Computed values

Crystal  Space group  Method  Result
ordered Hf₁.₅Zr₁.₅N₂  C2/m  DFT-PBE  lattice constant a 15.77 Å; length of lattice vector b 3.247 Å; length of lattice vector c 5.621 Å; density ρ 10.06 g/cm3; average distance from each atom to its closest neighbor 2.282 Å; lattice parameter β (conventional cell) 96.90 °
Ba₅V₂SbO₁₀  Cm  PBE+U  lattice constant a 7.950 Å; length of lattice vector b 8.070 Å; length of lattice vector c 10.31 Å; lattice parameter β (conventional cell) 112.5 °